An O atom (bonded to 1 In and 3 Zn; to 2 In and 2 Zn without the defect; 3.04 Å from the defect) at interstitial H (charge -1; as a hydroxyl; nearest metals Zn at 2.4 Å, In at 2.5 Å, In at 2.6 Å, In at 2.9 Å and In at 3.1 Å) in amorphous In-Ga-Zn-O (In:Ga:Zn = 5:1:3) was studied in LAK on r²SCAN geometries (remark: such values missed their lab check; a learned potential made the glass; it may ionize in a larger cell; metals trap two of the electrons, and in HSE06 such forms are almost never as stable as charge +1; includes a lasting rearrangement of the glass), where its NQCC C_Q for ¹⁷O equals 2.00 MHz.

Within r2SCAN, H interstitial in 1:2:1 (In:Ga:Zn) amorphous In-Ga-Zn oxide (q = -1, d(H–Zn) = 1.82 Å, d(H–In) = 1.90 Å, d_min(H···O) = 2.48 Å) (remark: a learned potential made the glass; this method's wavenumbers just missed their lab check) is found to have a top harmonic frequency among the H vibrations of 1280 cm⁻¹ and a net Bader charge of H of -0.45 e.

Within ωB97M-V//r²SCAN+rVV10, HfCp(NMe2)3 adsorbed on amorphous HfO2 with 6.7 OH per nm² (coverage 0.84 per nm², reacted: split into HfC9H17N2 (on O) and C2H7N (with H from the surface, unbound), 1 Hf-N bond opened) (remark: not checked against measurements; one small patch, and a learned potential made the glass; other products may be lower) is found to have a reactive adsorption energy relative to the gas-phase molecule (negative = exothermic) of -2.42 eV.

dissociative electron attachment to gas-phase SnF₄ yielding SnF₃⁻ + F was studied in B2GP-PLYP-D3(BJ)//ωB97X-D3(BJ) (remark: not checked against measurements), where its thermochemical threshold at 0 K equals 0.31 eV.

Within PBE0-D3(BJ)/SMD//B3LYP-D4 with 12 explicit outer waters, the complex formation equilibrium NH₃ + [Fe(NH₃)₅(H₂O)]²⁺ ⇌ [Fe(NH₃)₆]²⁺ + H₂O in aqueous medium (remark: the same calculation in ωB97M-V/SMD missed its lab check; the method's mean absolute error on like measurements is 2.2 log units) is found to have a common logarithm of the equilibrium binding constant at 25 °C of 2.4.

B-O bond cleavage in B(OH)₂-OSi(OH)₃ (a borosilicate glass cluster model) by F⁻ in aqueous solution (3 additional explicit water molecules, 1 M etchant, associative mechanism) was studied in DLPNO-CCSD(T)/CBS//B3LYP-D4 plus ωB97M-V/SMD solvation (remark: this method missed its lab check), where its effective activation Gibbs energy at 25 °C (maximum rise above the lowest preceding minimum, reactants included) equals 68.4 kJ mol⁻¹ and its log10 of the pseudo-first-order Eyring rate constant per bond in s⁻¹ at 25 °C and 1 mol/L etchant equals 0.8.

Within PBE0-D3(BJ)//ωB97X-D3(BJ), the gas-phase dissociative ionization e⁻ + Rh(CNMe) → Rh + CNMe⁺ + 2 e⁻ (CNMe: methyl isocyanide) (remark: not checked against measurements; a ground state's spin is unsure; an atom's spin-orbit lowering may be too small) is found to have a thermochemical threshold at 0 K of 13.32 eV.

Within PBEsol, rutile TiO2 with 2 Al for Ti and 1 O vacancy in 8 formula units (lowest arrangement found, (110) film at +1% biaxial strain, space group Cm, the ideal rutile cell's axes a ≤ b, single domain at 0 K and fixed strain) (remark: the same calculation in r2SCAN+rVV10 missed its lab check; undoped rutile TiO2 comes out much too soft) is found to have a ⟨ε_s⟩ of 63.1, a static k value in the film thickness direction of 32.7, a static ε_r (E ∥ a) of 35.3, a static permittivity ε_b of 35.3 and a static dielectric tensor component ε_cc of 119.

CH3CH(CH3)CH3 adsorbed on N-terminated ε-TaN(10-11) was studied in detailed balance with unit sticking on r²SCAN+rVV10//rev-vdW-DF2 (remark: the same calculation in rev-vdW-DF2 missed its lab check on binding energies), where its log10 of the desorption rate constant in s⁻¹ at 200 °C equals 7.7, its log10 of the desorption rate constant in s⁻¹ at 300 °C equals 9.1 and its log10 of the desorption rate constant in s⁻¹ at 400 °C equals 10.1.

Within HSE06 on r²SCAN geometries, an O atom (bonded to 2 In, 1 Ga and 1 Zn; 3.17 Å from the defect) at an O vacancy holding one H (charge -1; as H on metal; the missing O was bonded to 1 In, 1 Ga and 2 Zn; nearest metals In at 1.8 Å, Zn at 2.0 Å, Zn at 2.3 Å, Ga at 2.7 Å and Ga at 3.5 Å) in amorphous In-Ga-Zn oxide (In:Ga:Zn = 2:1:1) (remark: such values missed their lab check; a learned potential made the glass; it may ionize in a larger cell; metals trap two of the electrons, and in HSE06 such forms are almost never as stable as charge +1) is found to have a NQCC C_Q for ¹⁷O of -1.67 MHz.

Migration of the Cu interstitial in hexagonal TiB₂ in P6/mmm was studied in optB86b-vdW on r²SCAN geometries (remark: not checked against measurements; may not be converged with the cell's size), where its highest saddle-point energy along the Cu diffusion path relative to bulk Cu equals 8.89 eV.

Within rev-vdW-DF2//r²SCAN+rVV10, the reaction O(surface) + Cl2(g) → 2 Cl(surface) + 1/2 O2(g) on initially bare m-ZrO₂(1̄11) after substitution of 6.8 O/nm² by 2 Cl per O removed (A = 1.33 nm² per surface cell) (remark: not checked against measurements; a rebuilt layer, which a real surface needn't reach) is found to have a mean reaction energy between zero coverage and this coverage of -0.03 eV.